r²SCAN+D3(BJ) predicts that the (001) surface of Ti2AlO5 (Cmcm) (9.7 Å film) has an electron work function of 3.12 eV.
SOGGA gives a neutral silicon-site vacancy (VSi) (10-fold site) in IrCo3Si2 (Pmc21, No. 26) (supercell size: 24 atoms) a density of states within about 0.4 eV of the Fermi energy of 1.033 states/eV per atom, a spin polarisation near the Fermi level of -29.91 %, a total spin moment per cell of 9.696 μ_B and a largest atomic spin magnetic moment of 1.229 μ_B.
HISS predicts that lithium replacing zinc (LiZn) in Ba2PtCuZn6 (R-3m, No. 166) (sublattice concentration 1/18) has a density of states within about 0.4 eV of the Fermi energy of 0.429 states/eV per atom.
r²SCAN+rVV10 predicts that Hf2TaNi (P4/mmm, No. 123) has a V/N of 17.7 Å3/atom.
r²SCAN+SOC gives Tl2ZnF4(100) (I4/mmm, No. 139) (slab thickness = 4.1 Å) a surface formation energy of 0.28 J/m².
HSE06+D3(BJ) gives neutral fluorine in an interstitial position (F_i) in BiIn2Sb3Te9 (P1, No. 1) (30-atom supercell, referenced to the pure elements) (remark: doubtful: it includes the strain energy of another functional's geometry) a formation energy of -2.36 eV.
PBEsol predicts that InGaAl3Sb5(010) (Imm2, No. 44) (slab thickness = 8.8 Å) has an ionisation energy of 4.71 eV.
HSEsol gives YAu4Sn(101) (P4/mmm, No. 123) (slab thickness = 13.5 Å) (remark: doubtful: it includes the strain energy of another functional's geometry) a surface formation energy of 1.18 J/m².